Crystal & Symmetry & Functional & Result \\
\hline
Y4RhTeSe2 & P2/m & r2SCAN+rVV10 & Te 5p orbital occupancy per atom 4.5; DOS-weighted average of E − E$_F$ over occupied Te 5p states -4.30 eV; Se 4p orbital occupancy per atom 4.7; DOS-weighted average of E − E$_F$ over occupied Se 4p states -4.54 eV \\
Sr2MgAg3 & Cm & r²SCAN & Ag 4d orbital occupancy per atom 9.9; DOS-weighted average of E − E$_F$ over occupied Ag 4d states -5.00 eV \\
Nb-Mo-Co compound Nb$_3$MoCo$_2$ & Fmm2, no. 42 & r²SCAN & Nb 4d orbital occupancy per atom 4.2; DOS-weighted average of E − E$_F$ over occupied Nb 4d states -2.32 eV; Mo 4d orbital occupancy per atom 5.3; DOS-weighted average of E − E$_F$ over occupied Mo 4d states -2.28 eV; Co 3d orbital occupancy per atom 7.8; DOS-weighted average of E − E$_F$ over occupied Co 3d states -2.25 eV \\
InK$_2$RbSb$_2$ & Ibam, No. 72 & r2SCAN+rVV10 & Rb 4p orbital occupancy per atom 6.0; Rb 4p-band center vs. VBM (occupied states) -12.08 eV; K 3p orbital occupancy per atom 6.0; K 3p-band center vs. VBM (occupied states) -14.70 eV; In 5s orbital occupancy per atom 1.1; In 5s-band center vs. VBM (occupied states) -5.25 eV \\
CoGe$_2$F$_6$ & C2/c, no. 15 & r2SCAN+U & Co 3d orbital occupancy per atom 7.1; Co 3d-band center vs. VBM (occupied states) -2.22 eV; Ge 4s orbital occupancy per atom 1.7; Ge 4s-band center vs. VBM (occupied states) -3.83 eV; Ge 4p orbital occupancy per atom 0.9; Ge 4p-band center vs. VBM (occupied states) -3.56 eV \\
Ba-Ir-Zn compound BaIrZn$_3$ & Pm$\bar{3}$m, no. 221 & r²SCAN & Ba 5p orbital occupancy per atom 6.0; DOS-weighted average of E − E$_F$ over occupied Ba 5p states -14.09 eV; Ir 5d orbital occupancy per atom 8.7; DOS-weighted average of E − E$_F$ over occupied Ir 5d states -2.41 eV; Zn 3d orbital occupancy per atom 10; DOS-weighted average of E − E$_F$ over occupied Zn 3d states -6.93 eV \\
Au2InGa3 & P-1 & r²SCAN & Au 5d orbital occupancy per atom 9.5; DOS-weighted average of E − E$_F$ over occupied Au 5d states -5.34 eV; In 5s orbital occupancy per atom 1.3; DOS-weighted average of E − E$_F$ over occupied In 5s states -4.89 eV; In 5p orbital occupancy per atom 1.8; DOS-weighted average of E − E$_F$ over occupied In 5p states -4.10 eV \\
SrAlSb2 & C2/c & r2SCAN+rVV10 & Al 3p orbital occupancy per atom 2.0; Sb 5s orbital occupancy per atom 1.6; Sb 5s-band center vs. VBM (occupied states) -8.87 eV; Sb 5p orbital occupancy per atom 4.0; Sb 5p-band center vs. VBM (occupied states) -2.05 eV \\
barium strontium zinc arsenide BaSrZnAs$_2$ & Cmc2$_1$, no. 36 & r2SCAN+rVV10 & Ba 5p orbital occupancy per atom 6.0; Ba 5p-band center vs. VBM (occupied states) -13.43 eV; Zn 3d orbital occupancy per atom 10; Zn 3d-band center vs. VBM (occupied states) -7.02 eV; As 4s orbital occupancy per atom 1.8; As 4s-band center vs. VBM (occupied states) -9.96 eV \\
indium tantalum oxide InTaO$_4$ & Cmmm, no. 65 & r²SCAN & In 5s orbital occupancy per atom 0.5; In 5s-band center vs. VBM (occupied states) -5.05 eV; In 5p orbital occupancy per atom 0.7; In 5p-band center vs. VBM (occupied states) -3.52 eV; Ta 5d orbital occupancy per atom 2.3; Ta 5d-band center vs. VBM (occupied states) -3.85 eV \\
gallium niobium fluoride GaNbF$_6$ & P312, no. 149 & r²SCAN & Ga 4s orbital occupancy per atom 1.9; Ga 4s-band center vs. VBM (occupied states) -0.97 eV; Ga 4p orbital occupancy per atom 0.3; Ga 4p-band center vs. VBM (occupied states) -4.33 eV; Nb 4d orbital occupancy per atom 2.2; Nb 4d-band center vs. VBM (occupied states) -5.28 eV \\
Mg$_3$O(OH)$_4$ & P$\bar{3}$m1, no. 164 & r2SCAN+rVV10 & O 2p orbital occupancy per atom 5.3; O 2p-band center vs. VBM (occupied states) -2.47 eV; H 1s orbital occupancy per atom 0.3; H 1s-band center vs. VBM (occupied states) -5.86 eV \\